Computed values

HISS + one-dimensional multiphonon theory with HSE06 coupling run on baddeleyite-type hafnia, point defect Tiᵢ, net spin moment: 0 μB for charge 0, 1 μB for charge -1 (remark: the spin is unsure; a lower electronic state was found; the carrier changes its orbital on the way; from an extrapolated curve; such values missed their lab check badly, and real capture can be far faster) finished: direct non-radiative multiphonon capture cross-section for electrons at 300 K, defect initially in charge state 0 = 2.7e-15 cm²
RPBE//rev-vdW-DF2 run on the reaction Mo(NH)(PF3)3* → Mo(PF3)3* + NH* on Mo/N-terminated β-Mo2N(001) (remark: this method puts whole depositions too far uphill) finished: reaction energy E_rxn, non-interacting separate adsorbates = -0.14 eV
optB88-vdW//r2SCAN+rVV10 run on bare W(110), reaction CHO2* → H* + CO2 at a full inhibitor layer of HCOOH (bound by HCOOH → CHO2* + ½ H2; 7.4 per nm²), 1.48 nm² cell (remark: r2SCAN+rVV10 missed its lab check on layers' densities and losses; a higher saddle may lie on the way) finished: ΔE‡ = 1.61 eV
r2SCAN-D4//ωB97X-D3(BJ) run on gas-phase dissociative electron attachment e⁻ + SiH2(NMe2) → SiH(NMe2)⁻ + H (remark: not checked against measurements) finished: thermochemical threshold at 0 K = 2.08 eV